| formula | space group | system | functional | result | expt. |
|---|---|---|---|---|---|
| Na2Mg2Si2O7 | P-31m | - | DFT-r2SCAN | crystallographic density Dx 3.16 g/cm3; cohesive energy Ec 5.47 eV/atom | - |
| potassium nickel fluoride (K2Ni3F8) | C2/m | - | r2SCAN+U | crystallographic density Dx 3.50 g/cm3; energy above the convex hull of competing phases 59 meV/atom | - |
| BaPtF6 | R-3 | - | DFT-r2SCAN | crystallographic density Dx 6.52 g/cm3; energy above the convex hull of competing phases -207 meV/atom; cohesive energy Ec 4.30 eV/atom | - |
| Ba2TeF2 | I4/mmm | - | DFT-r2SCAN | crystallographic density Dx 5.43 g/cm3; energy above the convex hull of competing phases -5 meV/atom; cohesive energy Ec 4.97 eV/atom | - |
| CdGaSbTe | R3m | - | DFT-r2SCAN | crystallographic density Dx 5.62 g/cm3; energy above the convex hull of competing phases 44 meV/atom; cohesive energy Ec 2.54 eV/atom | - |
| CaCu5-type YCu5 | P6/mmm | - | DFT-r2SCAN | crystallographic density Dx 7.74 g/cm3; energy above the convex hull of competing phases -34 meV/atom; cohesive energy Ec 4.13 eV/atom; Fermi-level density of states 0.47 per eV per atom | - |
| Ni7Pd3 | C2/m | - | OFR2 | crystallographic density Dx 10.28 g/cm3; Fermi-level density of states 1.42 per eV per atom | - |
| Zr-Fe-Al compound ZrFe4Al | F-43m | - | DFT-r2SCAN | crystallographic density Dx 6.96 g/cm3; energy above the convex hull of competing phases 38 meV/atom; cohesive energy Ec 4.84 eV/atom; Fermi-level density of states 0.72 per eV per atom | - |
| barium niobium oxide (BaNb2O6) | P-31m | spin polarization neglected | DFT-r2SCAN | crystallographic density Dx 4.95 g/cm3; cohesive energy Ec 6.65 eV/atom | BaNb2O6 (phase not stated): density = 5.44 g/cm³ |
| potassium calcium bromide (K2CaBr4) | Pbam | - | DFT-r2SCAN | crystallographic density Dx 2.99 g/cm3; energy above the convex hull of competing phases -2 meV/atom; cohesive energy Ec 3.45 eV/atom | - |
| SrFeTi(PO4)3 | R3c | - | r2SCAN+U | crystallographic density Dx 3.34 g/cm3; energy above the convex hull of competing phases 4 meV/atom | - |
| AgPdO2 | P2/m | - | r2SCAN+rVV10 | crystallographic density Dx 7.85 g/cm3; energy above the convex hull of competing phases -17 meV/atom; cohesive energy Ec 3.78 eV/atom | - |
| HgMoO4 | C2/c | - | DFT-r2SCAN | crystallographic density Dx 7.24 g/cm3; energy above the convex hull of competing phases -63 meV/atom; cohesive energy Ec 4.49 eV/atom | - |
| CuSbS | Pnma | - | DFT-r2SCAN | crystallographic density Dx 5.35 g/cm3; energy above the convex hull of competing phases 39 meV/atom; cohesive energy Ec 3.32 eV/atom | - |
| 8H-SiC | - | - | DFT-r2SCAN | crystallographic density Dx 3.22 g/cm3; energy above the convex hull of competing phases -300 meV/atom; cohesive energy Ec 6.44 eV/atom | SiC (phase not stated): density = 3.2 g/cm³ (fiber), cohesive energy = 1230 kJ/mol (enthalpy of atomization) |
| CsAsF6 | R-3 | - | DFT-r2SCAN | crystallographic density Dx 3.94 g/cm3; energy above the convex hull of competing phases -290 meV/atom; cohesive energy Ec 3.77 eV/atom | - |
| tantalum manganese boride (Ta3MnB3) | Cmcm | - | DFT-r2SCAN | crystallographic density Dx 13.27 g/cm3; energy above the convex hull of competing phases 32 meV/atom; cohesive energy Ec 7.25 eV/atom; Fermi-level density of states 0.29 per eV per atom | - |
| CaAuBi | F-43m | - | DFT-r2SCAN | crystallographic density Dx 9.00 g/cm3; energy above the convex hull of competing phases -101 meV/atom; cohesive energy Ec 3.40 eV/atom; Fermi-level density of states 0.09 per eV per atom | - |
| CrFeP | Pnma | - | DFT-r2SCAN | crystallographic density Dx 6.71 g/cm3; energy above the convex hull of competing phases -130 meV/atom; cohesive energy Ec 4.36 eV/atom | - |
| Th-Pt compound Th3Pt4 | R-3 | - | DFT-r2SCAN | crystallographic density Dx 15.41 g/cm3; energy above the convex hull of competing phases 9 meV/atom; cohesive energy Ec 7.10 eV/atom; Fermi-level density of states 0.61 per eV per atom | - |
| VB2O4 | Pbcn | - | r2SCAN+U | crystallographic density Dx 3.20 g/cm3; energy above the convex hull of competing phases 104 meV/atom | - |
| HgSbAs | R3m | - | rev-vdW-DF2 | crystallographic density Dx 7.42 g/cm3; energy above the convex hull of competing phases 60 meV/atom; Fermi-level density of states 0.17 per eV per atom | - |
| lanthanum copper silicide (LaCuSi) | P6_3/mmc | - | DFT-r2SCAN | crystallographic density Dx 5.94 g/cm3; energy above the convex hull of competing phases -42 meV/atom; cohesive energy Ec 4.84 eV/atom; Fermi-level density of states 0.28 per eV per atom | - |
| Y6Sb5Te | C2/m | - | DFT-r2SCAN | crystallographic density Dx 5.89 g/cm3; energy above the convex hull of competing phases -5 meV/atom; cohesive energy Ec 4.77 eV/atom; Fermi-level density of states 0.20 per eV per atom | - |